{"compound": "FeSi8As7S8", "space_group": "P1, #1", "method": "HSE06 hybrid DFT", "calculated E_gap [eV]": 0.86}
{"compound": "KLaPdO3", "space_group": "Immm", "method": "r2SCAN meta-GGA", "calculated smallest direct gap [eV]": 1.95}
{"compound": "C2H4O2SeS", "space_group": "Pc, #7", "system": "(012) surface", "method": "r²SCAN+rVV10", "surface energy per unit area [J/m²]": 0.22}
{"compound": "Ba2CdSe3", "space_group": "Pnma, #62", "method": "DFT (PBEsol)", "G [GPa]": 22, "Young's modulus (Y) [GPa]": 55}
{"compound": "Cu9Au2Ge", "space_group": "P4/mmm", "system": "(112) surface", "method": "r2SCAN meta-GGA", "surface energy per unit area [J/m²]": 1.32}
{"compound": "Cu2CdIn2Se5", "space_group": "C222_1, #20", "method": "the study of doping limits (r²SCAN, against HSE06's band edges)", "p-type doping limit above the VBM [eV]": 0.21, "depth of the n-type pinning level below the bottom of the conduction band [eV]": -0.18}
{"compound": "ZrP2O6F2", "space_group": "P-3m1, #164", "method": "r²SCAN+D4", "crystallographic density Dx [g cm⁻³]": 3.16, "energy above the lowest-energy combination of other phases [meV/atom]": -30}
{"compound": "Sc2Ti2O7", "space_group": "Fd-3m, #227", "method": "HSEsol", "atomic volume [Å³/atom]": 10.4}
{"compound": "KNa2ErI6", "space_group": "C2, #5", "method": "r²SCAN+rVV10", "G [GPa]": 7, "Young's modulus (Y) [GPa]": 17}
{"compound": "SrB2S4", "space_group": "R-3, #148", "method": "r²SCAN+U, at the ground state's structure", "predicted Ce³⁺ 5d level position below the host CBM [eV]": 0.87}
{"compound": "Mg2Al2S5", "space_group": "P-3m1, #164", "method": "a learned potential, on slabs that it relaxed and DFT didn't", "weighted surface energy ⟨γ⟩ from the Wulff construction (slabs optimised with an ML potential, not with DFT) [J/m²]": 0.23, "area fraction of the dominant facet family in the Wulff shape (MLIP-relaxed slabs, no DFT relaxation) [%]": 73, "Wulff shape flatness (MLIP-relaxed slabs, no DFT relaxation)": 5.05, "elongation of the equilibrium crystal shape from slabs relaxed with a machine-learned potential rather than DFT": 1, "equilibrium morphology sphericity (slabs optimised by ML potential, not by DFT)": 0.60}
{"compound": "Hf2ON2", "space_group": "P1, #1", "system": "(-311) surface", "method": "r2SCAN meta-GGA", "surface energy per unit area [J/m²]": 1.53}
{"compound": "Tm2O2Se", "space_group": "P-3m1, #164", "method": "r2SCAN meta-GGA", "remark": "4f moments left out", "magnetic moment per atom [μB/atom]": 0.00}
{"compound": "Cu16Zn7NiSn8Se24S8", "space_group": "P1", "method": "r2SCAN meta-GGA", "crystallographic density Dx [g cm⁻³]": 5.43, "energy above the lowest-energy combination of other phases [meV/atom]": 18, "cohesive energy (E_coh) [eV atom⁻¹]": 3.41, "Fermi-level density of states [per eV per atom]": 0.00}
{"compound": "Ba2InGaO5", "space_group": "Imma, #74", "system": "(031) surface", "method": "r2SCAN meta-GGA", "surface energy per unit area [J/m²]": 1.14}
{"compound": "hexagonal ReB2", "experiment": "density 12.669 g/cm³ (X-ray)", "method": "r2SCAN meta-GGA", "crystallographic density Dx [g cm⁻³]": 12.68, "energy above the lowest-energy combination of other phases [meV/atom]": -92, "cohesive energy (E_coh) [eV atom⁻¹]": 7.10, "Fermi-level density of states [per eV per atom]": 0.20}